Simulation summary

1. MnFeNi<sub>2</sub>Pt<sub>4</sub> [I4/mmm]: PBE electronic density of states near the Fermi level (within about 0.4 eV) 0.831 states/eV per atom, spin polarization P close to the Fermi level -13.67 %, largest local magnetic moment (spin contribution) 3.450 Bohr magnetons
2. VNbO4 [P21/c], neutral O vacancy (next to 2 Nb and 1 V), 36-atom cell: r²SCAN electronic density of states near the Fermi level (within about 0.4 eV) 0.279 states/eV per atom, spin polarization P close to the Fermi level 69.27 %, net spin magnetic moment per cell 12.61 Bohr magnetons, largest local magnetic moment (spin contribution) 1.447 Bohr magnetons